Within DFT (PBEsol), TiO2 in the rutile structure ((101) film clamped to the lattice of SnO2, space group Pc, the ideal rutile cell's axes) (remark: the same calculation in PBEsol on the r2SCAN+rVV10 structure missed its lab check) is found to have an optical permittivity along a of 6.28, an optical permittivity along b of 6.26 and an optical permittivity along c of 8.02.

Within PBEsol on r2SCAN+rVV10 geometries, a (111)-stacked superlattice of perovskite-structured SrTiO3 and SrSnO3 (1/1 cation-layer stacking, stress-free, P21/c symmetry, apc ≤ bpc ≤ cpc) (remark: this method missed its lab check) is found to have an optical permittivity along a of 4.99, an optical permittivity along b of 5.01 and an optical permittivity along c of 5.01.

Within DFT (PBEsol), CaHfO3 perovskite ((001) film, +1% epitaxial strain, P21/m structure, pseudocubic cell with a ≤ b) (remark: the same calculation in PBEsol on the r2SCAN+rVV10 structure missed its lab check) is found to have an optical permittivity along a of 4.46, an optical permittivity along b of 4.40 and an optical permittivity along c of 4.44.

Within DFT (LDA), Ca-alloyed SrHfO3 perovskite with 2 Ca on the Sr sublattice per 8 formula units (stress-free crystal modeled by one SQS with P21/m symmetry, pseudocubic lattice constants a ≤ b ≤ c) (remark: the same calculation in PBEsol on the r2SCAN+rVV10 structure missed its lab check) is found to have an optical permittivity along a of 4.44, an optical permittivity along b of 4.46 and an optical permittivity along c of 4.50.

the Ruddlesden-Popper phase Ba2TiO4 (epitaxial (001) film at -2% misfit strain, I4/mmm symmetry, axes referred to the undistorted Ruddlesden-Popper cell, a ≤ b) was studied in DFT (LDA) (remark: the same calculation in PBEsol on the r2SCAN+rVV10 structure missed its lab check), where its optical permittivity along a equals 5.45, its optical permittivity along b equals 5.45 and its optical permittivity along c equals 5.02.

the 8-formula-unit anatase TiO2 cell containing 2 Sb_Ti and 2 N_O (lowest-energy ordering found, stress-free Pmm2 structure, ideal anatase setting with a ≤ b) was studied in PBEsol on r2SCAN+rVV10 geometries (remark: this method missed its lab check), where its optical permittivity along a equals 6.80, its optical permittivity along b equals 6.13 and its optical permittivity along c equals 6.42.

Within PBEsol on r2SCAN+rVV10 geometries, TiO2 in the rutile structure ((110) film strained 50% of the way to the lattice of MoO2, space group Imma, the ideal rutile cell's axes a ≤ b) (remark: this method missed its lab check) is found to have an optical permittivity along a of 6.83, an optical permittivity along b of 6.83 and an optical permittivity along c of 8.56.

defective rutile TiO2 with 4 Ti substituted by Ta and 1 additional Ti atom removed in a cell of 16 formula units (energetically most favorable arrangement found, stress-free (F222), referred to the ideal rutile cell with a ≤ b) was studied in DFT (LDA) (remark: the same calculation in PBEsol on the r2SCAN+rVV10 structure missed its lab check; the rutile cell can't hold a distortion that may lower it), where its optical permittivity along a equals 6.72, its optical permittivity along b equals 6.72 and its optical permittivity along c equals 7.60.

Within DFT (PBEsol), anatase TiO2 ((001) film at -2% biaxial strain, space group I41/amd, the ideal anatase cell's axes a ≤ b) (remark: the same calculation in PBEsol on the r2SCAN+rVV10 structure missed its lab check) is found to have an optical permittivity along a of 6.79, an optical permittivity along b of 6.79 and an optical permittivity along c of 6.14.

a rutile TiO2 supercell (8 formula units) with 1 Ga and 1 Ta substituting for Ti atoms (lowest-energy configuration in the search, zero-stress geometry, symmetry Cm, a ≤ b along the parent rutile axes) was studied in PBEsol on r2SCAN+rVV10 geometries (remark: this method missed its lab check), where its optical permittivity along a equals 6.61, its optical permittivity along b equals 6.61 and its optical permittivity along c equals 7.67.

Within DFT (LDA), TiO2 in the rutile structure with Sc on 2 of the Ti sites and 1 O site left vacant in 8 formula units (most stable configuration found, (101)-oriented film pseudomorphic on IrO2, P1 symmetry, axes of the ideal rutile cell) (remark: the same calculation in PBEsol on the r2SCAN+rVV10 structure missed its lab check) is found to have an optical permittivity along a of 6.05, an optical permittivity along b of 5.84 and an optical permittivity along c of 6.56.